Computed values

| formula | space group | case | theory | remark | result |
|---|---|---|---|---|---|
| lanthanum hexaboride | Pm-3m, cubic | -0.75% uniaxial strain along [001] | DFT (PBEsol) | - | electronic density of states near the Fermi level (within about 0.2 eV) 0.125 states/eV per atom; strain-induced change in total energy 0.872 meV per atom; uniaxial stress σ (positive in tension) -3.701 GPa |
| B2BaIr2 | I4/mmm, tetragonal | - | DFT (r2SCAN) | - | electronic density of states near the Fermi level (within about 0.2 eV) 0.234 states/eV per atom |
| O2PbSSn | P4/mmm, tetragonal | on the lattice of BaSnO2S | DFT (PBEsol) | doubtful | electronic density of states near the Fermi level (within about 0.2 eV) 0.100 states/eV per atom |
| NbN | Fm-3m | - | DFT (PBE) | - | electronic density of states near the Fermi level (within about 0.2 eV) 0.476 states/eV per atom |